Computed values

Within HSE06 on r2SCAN geometries, an H atom (neighbours Zn at 1.65 Å (which has 3 O), Zn at 1.87 Å (3 O); nearest O at 2.39 and 2.74 Å) at an O vacancy with one H 2.8 Å away (charge -1; as H on metal; the missing O was bonded to 2 In, 1 Ga and 1 Zn; the metals nearest to the vacant site are In at 1.5 Å, In at 2.1 Å, Zn at 2.2 Å, Ga at 2.2 Å and Ga at 3.4 Å) in amorphous 3:1:2 indium-gallium-zinc oxide (remark: such values missed their lab check, which had only other elements; a learned potential made the glass; metals trap two of the electrons, and in HSE06 such forms are almost never as stable as charge +1) is found to have a ²H QCC (C_Q) of 0.049 MHz and an electric-field-gradient (EFG) asymmetry η of 0.49.
Within HSE06 on r2SCAN geometries, an H atom (neighbours In at 1.73 Å (which has 4 O); nearest O at 2.33 and 2.72 Å) at an O vacancy with one H 2.5 Å away (charge -1; as H on metal; the missing O was bonded to 3 In; the metals nearest to the vacant site are In at 1.6 Å, In at 1.9 Å, In at 2.2 Å, Ga at 3.2 Å and In at 3.5 Å) in amorphous In-Ga oxide (In:Ga = 1:1) (remark: such values missed their lab check, which had only other elements; a learned potential made the glass; metals trap two of the electrons, and in HSE06 such forms are almost never as stable as charge +1) is found to have a ²H QCC (C_Q) of 0.057 MHz and an electric-field-gradient (EFG) asymmetry η of 0.18.